Simulation summary

PBEsol run on SiO2(101) (α-cristobalite, 4.9 single silanols/nm²), band of the bend of OH bonded to Si (the lower in wavenumber of 2 such; 2 modes per cell) at the reacting site before the step Ta-O-H* + HfCl4 → Ta-O-HfCl3* + HCl (earlier: TaCl5 binds at O-H and loses Cl as HCl, then H2O replaces the grafted group's Cl with OH, releasing HCl (four times)), A_cell = 1.6 nm² (remark: such values missed their lab check in r2SCAN+rVV10) finished: intensity-weighted mean harmonic frequency = 1011 cm⁻¹